## cubic diamond (carbon), Au at a substitutional site (Au_C), charge +2, spin 1/2, about C3v symmetry, nucleus: C with 4 C at 1.52 to 1.55 Å, 2.25 Å from the atom with the most spin, mean of 3 alike
hybrid DFT (HSE06) results
isotropic ¹³C hyperfine coupling a: 32.4 MHz
axial ¹³C hyperfine coupling b (A∥ = a + 2b): 4.90 MHz
net spin on the atom (in its Voronoi cell): 0.037 electrons
net s spin on the atom (in its PAW sphere): 0.005 electrons
net p spin on the atom (in its PAW sphere): 0.023 electrons

## 4H-silicon carbide, Cl–Ti complex (Cl_C–Ti_Si), 4H polytype, charge +1, spin 1, on the quasi-cubic site of C and the quasi-cubic site of Si, about Cs symmetry, nucleus: C with 4 Si at 1.86 to 1.89 Å, 6.72 Å from the atom with the most spin, mean of 2 alike
hybrid DFT (HSE06) results
remark: the ground state is unsure
isotropic ¹³C hyperfine coupling a: 18.0 MHz
axial ¹³C hyperfine coupling b (A∥ = a + 2b): 0.65 MHz
net spin on the atom (in its Voronoi cell): 0.017 electrons
net s spin on the atom (in its PAW sphere): 0.005 electrons
net p spin on the atom (in its PAW sphere): 0.007 electrons